* H interstitial near the m-HfO₂(001)/a-SiO₂ interface, 0.5 Å from interface 2 in a-SiO₂, bonded to 1 O for q = +1 and to 2 Hf for q = -1: r2SCAN (remark: one site in one model; shallow levels aren't counted) preferred charge state with EF at the top of the valence band of monoclinic HfO₂ 1 e, lowest-energy charge state with EF at the CBM of monoclinic HfO₂ -1 e